- L12 Ni3Ge: DFT-LDA volume 10.6 Å³ per atom
- NiCuAg3 (Cm), at 8 GPa: MACE-MPA-0 (machine-learned potential) volume 14.5 Å³ per atom